Computed values

Cl₂ adsorbate on the clean (111) surface of aluminum, coverage 0.91 per nm², reacted: split into 2 × Cl (on Al), 1 Cl-Cl bond opened
functional: r2SCAN+rVV10
work function change upon adsorption: 0.86 eV

Al(Me-amd)(C2H5) adsorbed on Al-terminated θ-CuAl2(001), Me-amd: N,N'-dimethylacetamidinate
functional: rev-vdW-DF2
work function change upon adsorption at one adsorbate per 1.46 nm²: -0.37 eV
highest-frequency harmonic mode of the adsorbate: 3013 1/cm